Computed values

With ωB97M-V//PBE0-D3(BJ), we obtain for the gas-phase reaction LaCl2(NEtMe) → LaCl2 + NEtMe (remark: not checked against measurements) a bond dissociation enthalpy (BDE) at 298 K of 374.7 kJ/mol, a free energy change ΔG for the reaction at 298 K, 1 bar of 322 kJ/mol, a free energy change ΔG for the reaction at 500 K, 1 bar of 284 kJ/mol and a free energy change ΔG for the reaction at 700 K, 1 bar of 246 kJ/mol. Calculations on Al(N(CH3)2)2 + TiCl4 → Al(N(CH3)2)2Cl + TiCl3 (all species adsorbed, γ-TiAl(110), Al termination) with r2SCAN+rVV10//rev-vdW-DF2 (remark: the same calculation in rev-vdW-DF2 missed its lab check; the energy of spin polarization is rev-vdW-DF2's; the program warned about an electronic state; close to its periodic image, so may depend on the cell's size; a lower minimum lies just before the saddle; the slab's lower magnetic state isn't used) yield an activation barrier from reactants adsorbed at infinite separation of 0.52 eV. With r2SCAN+rVV10, we obtain for Cu(111) slab, initially bare, with Br surface coverage of 9.1 atoms per square nanometre (0.66 nm² cell) (remark: a rebuilt layer, which a real surface needn't reach; from a provisional projection) a baseline mean ICOHP per surviving Cu–Cu back bond, prior to modification, surface Cu that goes on to bond 1 added Br of -0.85 eV and a ⟨ICOHP⟩ of intact Cu–Cu backbonds, after modification, surface Cu with 1 added Br of -0.82 eV. With RPBE//r2SCAN+rVV10, we obtain for the removal of one surface atom as CH2(g) on clean C(100)-(2×1) surface of diamond, with symmetric dimers, after uptake of 7.9 H atoms/nm² (1.01 nm² cell) (remark: not checked against measurements; an upper bound; r2SCAN+rVV10's magnetism here may be an artefact) a removal energy at the easiest site found, with any ligands taken from the surface of 9.52 eV.